Calculated properties

- a-InGaZnO (In:Ga:Zn = 10:1:1), O atom (neighbours In at 2.08 Å (which has 5 O), In at 2.19 Å (5 O), In at 2.21 Å (5 O), In at 2.27 Å (5 O)), defect-free, quenched sample 1, 1 eV broadening, energy scale calibrated to ZnO's measured peak: LAK with a full core hole on r2SCAN geometries (remark: such values missed their lab check; a learned potential made the glass) onset of the O K-edge absorption (where the cross-section reaches 0.25 Mb) 531.31 eV, centroid of the O K-edge absorption (over 528 to 548 eV) 538.29 eV, peak energy of the O K-edge absorption (1st of 2 peaks) 532.9 eV, peak energy of the O K-edge absorption (2nd of 2 peaks) 538.4 eV
- InGaZnO₄ (amorphous, low density, 5.24 g/cm³), O atom (neighbours Ga at 1.93 Å (which has 4 O), In at 2.10 Å (5 O), Zn at 2.23 Å (4 O), In at 2.28 Å (5 O)), defect-free, quenched sample 4, 1 eV broadening, energy scale calibrated to ZnO's measured peak: r2SCAN with half a core hole (remark: such values missed their lab check; a learned potential made the glass) onset of the O K-edge absorption (where the cross-section reaches 0.25 Mb) 531.79 eV, centroid of the O K-edge absorption (over 528 to 548 eV) 538.65 eV, peak energy of the O K-edge absorption (1st of 4 peaks) 533.4 eV, peak energy of the O K-edge absorption (2nd of 4 peaks) 537.5 eV, peak energy of the O K-edge absorption (3rd of 4 peaks) 539.4 eV, peak energy of the O K-edge absorption (4th of 4 peaks) 542.9 eV
- a-InGaZnO (In:Ga:Zn = 5:1:6), O atom (of a hydroxyl; neighbours Zn at 2.10 Å (which has 4 O), In at 2.25 Å (6 O), In at 2.32 Å (6 O); H at 0.973 Å; 0.97 Å from the defect) at interstitial H (charge +1; as a hydroxyl; nearest metals Zn at 2.3 Å, Zn at 2.5 Å, In at 2.5 Å, In at 2.7 Å and In at 2.9 Å), 1 eV broadening, energy scale calibrated to ZnO's measured peak: r2SCAN with half a core hole (remark: such values missed their lab check; a learned potential made the glass) onset of the O K-edge absorption (where the cross-section reaches 0.25 Mb) 533.66 eV, centroid of the O K-edge absorption (over 528 to 548 eV) 539.46 eV, peak energy of the O K-edge absorption (1st of 2 peaks) 536.0 eV, peak energy of the O K-edge absorption (2nd of 2 peaks) 539.4 eV
- In₂O₃ in the amorphous state, O atom (neighbours In at 2.07 Å (which has 5 O), In at 2.17 Å (6 O), In at 2.24 Å (6 O); 2.66 Å from the defect) at an O vacancy (charge +2; the missing O was bonded to 4 In; nearest metals In at 2.1 Å, In at 2.2 Å, In at 2.3 Å, In at 2.7 Å and In at 3.5 Å), 1 eV broadening, energy scale calibrated to ZnO's measured peak: r2SCAN with half a core hole (remark: such values missed their lab check; a learned potential made the glass; the structure isn't a minimum in HSE06; includes a lasting rearrangement of the glass) onset of the O K-edge absorption (where the cross-section reaches 0.25 Mb) 530.44 eV, centroid of the O K-edge absorption (over 528 to 548 eV) 538.11 eV, peak energy of the O K-edge absorption (1st of 4 peaks) 533.2 eV, peak energy of the O K-edge absorption (2nd of 4 peaks) 535.2 eV, peak energy of the O K-edge absorption (3rd of 4 peaks) 538.3 eV, peak energy of the O K-edge absorption (4th of 4 peaks) 540.8 eV
- a-InGaZnO (In:Ga:Zn = 1:3:2), O atom (of those within 4 Å) whose 1s level changes most at an O vacancy (charge +2): LAK with a full core hole on r2SCAN geometries (remark: such values missed their lab check; a learned potential made the glass; some sites include a lasting rearrangement of the glass) onset of the O K-edge absorption (where the cross-section reaches 0.25 Mb, with 1 eV broadening, calibrated to ZnO's measured peak, mean over the 3 sites where it's bonded to 1 In, 2 Ga and 1 Zn) 532.40 eV, centroid of the O K-edge absorption (over 528 to 548 eV, with 1 eV broadening, calibrated to ZnO's measured peak, mean over 16 sites) 538.52 eV, centroid of the O K-edge absorption (over 528 to 548 eV, with 1 eV broadening, calibrated to ZnO's measured peak, lowest of 16 sites) 538.13 eV, centroid of the O K-edge absorption (over 528 to 548 eV, with 1 eV broadening, calibrated to ZnO's measured peak, highest of 16 sites) 538.84 eV, scatter (1σ) of the centroid of the O K-edge absorption (over 16 sites) 0.23 eV, centroid of the O K-edge absorption (over 528 to 548 eV, with 1 eV broadening, calibrated to ZnO's measured peak, mean over the 5 sites where it's bonded to 2 Ga and 1 Zn) 538.51 eV
- Ga₂O₃ in the amorphous state, O atom (neighbours Ga at 1.84 Å (which has 4 O), Ga at 1.86 Å (4 O), Ga at 1.91 Å (5 O)), defect-free, quenched sample 1, 1 eV broadening, energy scale calibrated to ZnO's measured peak: r2SCAN with half a core hole (remark: such values missed their lab check; a learned potential made the glass) onset of the O K-edge absorption (where the cross-section reaches 0.25 Mb) 533.03 eV, centroid of the O K-edge absorption (over 528 to 548 eV) 539.46 eV, peak energy of the O K-edge absorption (the only peak) 539.6 eV
- a-In-Ga-O (cation ratio In:Ga = 1:1), O atom (neighbours Ga at 1.82 Å (which has 4 O), In at 2.03 Å (6 O), In at 2.16 Å (6 O)), defect-free, quenched sample 4, 1 eV broadening, energy scale calibrated to ZnO's measured peak: r2SCAN with a full core hole (remark: such values missed their lab check; a learned potential made the glass) onset of the O K-edge absorption (where the cross-section reaches 0.25 Mb) 532.00 eV, centroid of the O K-edge absorption (over 528 to 548 eV) 538.53 eV, peak energy of the O K-edge absorption (1st of 4 peaks) 533.7 eV, peak energy of the O K-edge absorption (2nd of 4 peaks) 537.2 eV, peak energy of the O K-edge absorption (3rd of 4 peaks) 541.4 eV, peak energy of the O K-edge absorption (4th of 4 peaks) 546.6 eV
- a-InGaZnO (In:Ga:Zn = 1:1:2), O atom (neighbours Zn at 1.97 Å (which has 4 O), Zn at 2.01 Å (3 O), Zn at 2.03 Å (4 O), In at 2.17 Å (6 O); 3.1 Å from the defect) at an O vacancy (charge 0; the missing O was bonded to 1 Ga and 2 Zn; nearest metals Ga at 1.5 Å, Zn at 1.6 Å, Zn at 2.0 Å, Zn at 3.5 Å and Zn at 3.6 Å), 1 eV broadening, energy scale calibrated to ZnO's measured peak: r2SCAN with half a core hole (remark: such values missed their lab check; a learned potential made the glass) onset of the O K-edge absorption (where the cross-section reaches 0.25 Mb) 531.68 eV, centroid of the O K-edge absorption (over 528 to 548 eV) 538.67 eV, peak energy of the O K-edge absorption (1st of 4 peaks) 534.4 eV, peak energy of the O K-edge absorption (2nd of 4 peaks) 538.2 eV, peak energy of the O K-edge absorption (3rd of 4 peaks) 541.9 eV, peak energy of the O K-edge absorption (4th of 4 peaks) 546.1 eV
- a-InGaZnO (In:Ga:Zn = 1:1:4), O atom (neighbours Zn at 1.95 Å (which has 4 O), In at 2.04 Å (5 O), In at 2.10 Å (6 O)), defect-free, quenched sample 2, 1 eV broadening, energy scale calibrated to ZnO's measured peak: r2SCAN with half a core hole (remark: such values missed their lab check; a learned potential made the glass) onset of the O K-edge absorption (where the cross-section reaches 0.25 Mb) 530.86 eV, centroid of the O K-edge absorption (over 528 to 548 eV) 538.78 eV, peak energy of the O K-edge absorption (1st of 4 peaks) 532.8 eV, peak energy of the O K-edge absorption (2nd of 4 peaks) 534.3 eV, peak energy of the O K-edge absorption (3rd of 4 peaks) 537.6 eV, peak energy of the O K-edge absorption (4th of 4 peaks) 541.5 eV
- a-In-Ga-O (cation ratio In:Ga = 3:1), O atom (neighbours In at 2.01 Å (which has 4 O), In at 2.08 Å (6 O), In at 2.11 Å (5 O)), defect-free, quenched sample 2, 1 eV broadening, energy scale calibrated to ZnO's measured peak: r2SCAN with a full core hole (remark: such values missed their lab check; a learned potential made the glass) onset of the O K-edge absorption (where the cross-section reaches 0.25 Mb) 530.82 eV, centroid of the O K-edge absorption (over 528 to 548 eV) 538.51 eV, peak energy of the O K-edge absorption (1st of 5 peaks) 533.0 eV, peak energy of the O K-edge absorption (2nd of 5 peaks) 535.3 eV, peak energy of the O K-edge absorption (3rd of 5 peaks) 538.8 eV, peak energy of the O K-edge absorption (4th of 5 peaks) 543.6 eV
- a-InGaZnO (In:Ga:Zn = 4:1:1), O atom (neighbours Ga at 1.80 Å (which has 4 O), Zn at 1.97 Å (4 O), In at 2.13 Å (6 O)), defect-free, quenched sample 1, 1 eV broadening, energy scale calibrated to ZnO's measured peak: r2SCAN with half a core hole (remark: such values missed their lab check; a learned potential made the glass) onset of the O K-edge absorption (where the cross-section reaches 0.25 Mb) 532.33 eV, centroid of the O K-edge absorption (over 528 to 548 eV) 538.62 eV, peak energy of the O K-edge absorption (1st of 2 peaks) 536.3 eV, peak energy of the O K-edge absorption (2nd of 2 peaks) 538.5 eV
- amorphous In-Ga-Zn oxide (In:Ga:Zn = 1:3:6), O atom (neighbours Ga at 1.84 Å (which has 4 O), Zn at 1.94 Å (5 O), Zn at 2.31 Å (5 O), In at 2.34 Å (6 O)), defect-free, quenched sample 1, 1 eV broadening, energy scale calibrated to ZnO's measured peak: r2SCAN with half a core hole (remark: such values missed their lab check; a learned potential made the glass) onset of the O K-edge absorption (where the cross-section reaches 0.25 Mb) 531.85 eV, centroid of the O K-edge absorption (over 528 to 548 eV) 538.81 eV, peak energy of the O K-edge absorption (1st of 4 peaks) 533.9 eV, peak energy of the O K-edge absorption (2nd of 4 peaks) 537.1 eV, peak energy of the O K-edge absorption (3rd of 4 peaks) 539.2 eV, peak energy of the O K-edge absorption (4th of 4 peaks) 543.6 eV
- amorphous In-Ga-Zn oxide (In:Ga:Zn = 4:2:3), O atom (neighbours Ga at 1.84 Å (which has 4 O), Ga at 1.84 Å (4 O), Zn at 1.99 Å (4 O)), defect-free, quenched sample 3, 1 eV broadening, energy scale calibrated to ZnO's measured peak: r2SCAN with a full core hole (remark: such values missed their lab check; a learned potential made the glass) onset of the O K-edge absorption (where the cross-section reaches 0.25 Mb) 532.76 eV, centroid of the O K-edge absorption (over 528 to 548 eV) 538.63 eV, peak energy of the O K-edge absorption (1st of 2 peaks) 536.1 eV, peak energy of the O K-edge absorption (2nd of 2 peaks) 543.5 eV
- a-In-Zn-O (cation ratio In:Zn = 1:3), O atom (neighbours Zn at 1.89 Å (which has 4 O), Zn at 1.90 Å (4 O), Zn at 1.93 Å (4 O)), defect-free, quenched sample 3, 1 eV broadening, energy scale calibrated to ZnO's measured peak: r2SCAN with half a core hole (remark: such values missed their lab check; a learned potential made the glass) onset of the O K-edge absorption (where the cross-section reaches 0.25 Mb) 531.34 eV, centroid of the O K-edge absorption (over 528 to 548 eV) 538.61 eV, peak energy of the O K-edge absorption (1st of 3 peaks) 536.2 eV, peak energy of the O K-edge absorption (2nd of 3 peaks) 541.8 eV, peak energy of the O K-edge absorption (3rd of 3 peaks) 546.4 eV
- a-InGaZnO (In:Ga:Zn = 2:1:1), O atom (neighbours Ga at 1.96 Å (which has 4 O), In at 2.12 Å (5 O), Zn at 2.13 Å (4 O), In at 2.16 Å (5 O)), defect-free, quenched sample 2, 1 eV broadening, energy scale calibrated to ZnO's measured peak: r2SCAN with a full core hole (remark: such values missed their lab check; a learned potential made the glass) onset of the O K-edge absorption (where the cross-section reaches 0.25 Mb) 532.02 eV, centroid of the O K-edge absorption (over 528 to 548 eV) 538.49 eV, peak energy of the O K-edge absorption (1st of 3 peaks) 534.2 eV, peak energy of the O K-edge absorption (2nd of 3 peaks) 537.0 eV, peak energy of the O K-edge absorption (3rd of 3 peaks) 544.3 eV
- amorphous In-Ga-Zn oxide (In:Ga:Zn = 2:1:2), O atom (neighbours Zn at 2.00 Å (which has 4 O), Zn at 2.02 Å (4 O), In at 2.18 Å (5 O), In at 2.25 Å (6 O); 2.7 Å from the defect) at an O vacancy (charge 0; the missing O was bonded to 2 Ga and 1 Zn; nearest metals Ga at 1.4 Å, Ga at 1.7 Å, Zn at 2.0 Å, Zn at 3.0 Å and In at 3.2 Å), 1 eV broadening, energy scale calibrated to ZnO's measured peak: LAK with a full core hole on r2SCAN geometries (remark: such values missed their lab check; a learned potential made the glass) onset of the O K-edge absorption (where the cross-section reaches 0.25 Mb) 531.86 eV, centroid of the O K-edge absorption (over 528 to 548 eV) 538.08 eV, peak energy of the O K-edge absorption (1st of 2 peaks) 533.5 eV, peak energy of the O K-edge absorption (2nd of 2 peaks) 537.9 eV